1T-hafnium disulphide (P-3m1), platinum interstitial / DFT-HSE06 (remark: a lower state may be missing; not converged with the cell's size; spin-orbit coupling matters here, and is left out; less sure for a partly filled d or f shell; this method missed its lab check) / (3+/2+) CTL above the VBM 0.44 eV / (3+/2+) CTL below the CBM 1.42 eV
CH3CH(CH3)OH* → CH3C(CH3)OH* + H* on Mo(110) precovered with 1.7 C6H6/nm², cell cross-section 1.75 nm^2 / optB88-vdW//rev-vdW-DF2 (remark: the same calculation in rev-vdW-DF2 missed its lab check on clean surfaces' barriers; any barrier to entering the layer is left out) / ETS relative to the gas-phase reactant 0.07 eV